Computed values

Calculations on a dangling bond on a Ga atom back-bonded to two Sb and one O, near the interface between Al2O3 and GaSb(001) terminated by Ga (0.2 Å into the GaSb from interface 1, the upper cation-terminated (001) face of GaSb against Al2O3, total charge +1, reaction: Ga-H + H on an anion → bare Ga + H2) with r2SCAN meta-GGA (remark: one path at one site in one model; the reactants have a lower arrangement; only H's modes are counted, with one too many at the saddle; not checked against measurements) yield a zero-point energy of the transition state minus that of the reactant state, with hydrogen of -0.107 eV, a ΔZPE of the forward barrier for D of -0.076 eV, a change in reverse barrier height due to zero-point energy, H case of -0.019 eV, a ZPVE correction to the reverse reaction barrier with D of -0.013 eV, a change in reaction energy due to zero-point energy, for hydrogen of -0.089 eV and a difference in zero-point energy between products and reactants, with deuterium of -0.063 eV.